{"formula": "elementary step C₂H₅* + * → CH₃* + CH₂* on Si-terminated TiSi₂(111) in the C54 phase", "xc": "optB88-vdW//rev-vdW-DF2", "remark": "not checked against measurements", "reaction energy relative to isolated adsorbed species, without coadsorbate interactions [eV]": 0.32}
{"formula": "surface reaction MoO(CH₃)Cl₃_ads → MoOCl₃_ads + CH₃_ads over Mo(321)", "xc": "rev-vdW-DF2", "remark": "this method puts whole depositions too far uphill", "reaction energy relative to isolated adsorbed species, without coadsorbate interactions [eV]": -1.08}
{"formula": "amorphous Si₃N₄ film surface with NH₂ and NH site densities of 4.3 and 4.3 nm⁻², respectively", "case": "reaction N-H* + MoO2Cl2 → N-MoO2Cl* + HCl at a full inhibitor layer of HCOOH (bound by HCOOH + NH2* → CHO2* + NH3; 4.3 per nm²), 1.16 nm² of surface per supercell", "xc": "rev-vdW-DF2//r2SCAN+rVV10", "remark": "not checked against measurements; its edge-sharing tetrahedra may be unusually reactive; one patch of a glass that a learned potential made; the separated products may be too high; the slab has a lower form", "ΔE_rxn (separated reactants → separated products) [eV]": 0.05}
{"formula": "bond scission of adsorbed Al(CH₃)Cl that gives Al(CH₃)* and Cl* on copper (111)", "xc": "rev-vdW-DF2", "remark": "this method puts whole depositions too far uphill", "reaction energy relative to isolated adsorbed species, without coadsorbate interactions [eV]": 0.21}